Calculated properties

Mn6GeSi [P4/mmm, #123] / r²SCAN / elastic constant C11 233 GPa / elastic constant C12 115 GPa / elastic constant C13 89.8 GPa / elastic constant C33 205 GPa / elastic constant C44 108 GPa / elastic constant C66 150 GPa
Sr2PdHfO6 [P21/c] / r²SCAN / NN Pd–O separation 1.99 Å / NN Hf–O separation 2.05 Å / NN Sr–O separation 2.55 Å
K4Rh3IrSe8 [R-3m] / r²SCAN / formation energy from the elements -0.84 eV/atom
MgAu2HF11 [P21/c, #14] / r²SCAN+rVV10 / unsigned quadrupole coupling constant (QCC) of H 0.175 MHz / highest NQR transition frequency for H 0.132 MHz
K3In2RhO6 [C2/m] / r²SCAN / energy separation between the two highest valence bands 0.00 eV
cubic BaVO3 / HSE / computed direct band gap 1.81 eV
AlAsSe4 [C2/c] / r²SCAN+rVV10 / unsigned quadrupole coupling constant (QCC) of As 9.69 MHz / highest NQR transition frequency for As 4.97 MHz
Zr2TiNi3PdAs4 [Pm, #6] / r²SCAN / mean Bader effective charge QB of Zr 1.66 e / mean Bader effective charge QB of Ti 1.42 e / mean Bader effective charge QB of Ni -0.19 e / mean Bader effective charge QB of Pd -0.43 e / mean Bader effective charge QB of As -0.93 e
lanthanum silicide La5Si3 [P63/mcm, #193] / r²SCAN / formation energy from the elements -0.65 eV/atom
Tl2BiScTe4 [P2/m] / r²SCAN+rVV10 / zz component of the Bi electric-field-gradient tensor in its principal axis system 6.74 ×10²¹ V/m² / EFG asymmetry parameter η at the Bi site 0.51 / unsigned quadrupole coupling constant (QCC) of Bi 68.8 MHz / highest NQR transition frequency for Bi 11.2 MHz / zz component of the Sc electric-field-gradient tensor in its principal axis system -0.34 ×10²¹ V/m² / EFG asymmetry parameter η at the Sc site 0.52
Tl3Bi2PuSe6 [C2/m] / r²SCAN+rVV10 / largest sphere-integrated spin magnetic moment 4.84 μB
intermetallic MgTi5In2 [Amm2, #38] / r²SCAN / titanium 3d occupation number per atom 2.9 / centre of gravity of the occupied Ti 3d states with respect to the Fermi energy -1.36 eV / indium 5s occupation number per atom 1.3 / centre of gravity of the occupied In 5s states with respect to the Fermi energy -6.18 eV / indium 5p occupation number per atom 3.0 / centre of gravity of the occupied In 5p states with respect to the Fermi energy -2.35 eV